Within LDA, Lu3ScSb4 [Pm-3m, #221] (remark: doubtful) is found to have an extinction coefficient at 589 nm of 2.150. Within LAK, Cd3HgS3Se [P4/mmm, #123] (remark: doubtful) is found to have an extinction coefficient at 589 nm of 0.263. CaReF6 [R-3, #148] (-2.4% uniaxial strain along [0001]) was studied in HSE06, where its extinction coefficient at 589 nm equals 0.000. W4IrPtNi2Al8 [Fmm2, #42] was studied in LAK (remark: doubtful), where its extinction coefficient at 589 nm equals 3.278.